Calculated properties

When an O atom (neighbours Ga at 1.86 Å (which has 4 O), In at 2.09 Å (5 O), In at 2.21 Å (6 O)) in amorphous InGaZnO4 with a low mass density of 4.75 g cm⁻³ (defect-free, quenched sample 8, 1 eV broadening, energy scale calibrated to ZnO's measured peak) is calculated with r2SCAN with half a core hole (remark: not checked against measurements; a learned potential made the glass), the O K-edge absorption cross section at the 1st of 3 peaks is 0.85 Mb, the peak absorption cross section at the oxygen K edge (2nd peak out of 3) is 0.92 Mb and the O K-edge XAS peak height (absolute cross section, 3rd of 3 peaks) is 1.20 Mb.
When a C atom (bonded to 2 H and 2 F) of intact adsorbed CH2F2 on clean α-Al2O3(0001) (coverage 0.73 per nm²) is calculated with r2SCAN on r2SCAN+rVV10 geometries (remark: less sure, as electrons probably drifted into a level that the hole pulls down), the Bader charge of C with the core hole (hole charge included) is 0.13 e and the adsorbate's uptake of Bader electrons in response to core ionisation (overstates the charge transfer) is 0.31.
When W on Ga's site with added H near the interface of amorphous Al2O3 on β-Ga2O3(-201) (0.3 Å into the β-Ga2O3 from interface 1) is calculated with HISS (remark: one site in one model; the passivant doesn't stay bonded at the defect; not checked against measurements), the (+4/+3) CTL referenced to the VBM of β-Ga2O3 is 3.19 eV and the (+3/+1) CTL referenced to the VBM of β-Ga2O3 is 4.11 eV.
We ran CCSD(T)//ωB97X-D3(BJ) on the gas-phase ion-pair formation e⁻ + SnEtCl3 → SnCl3⁻ + C2H5⁺ + e⁻ (remark: not checked against measurements) and found that its thermodynamic threshold energy at 0 K is 6.82 eV.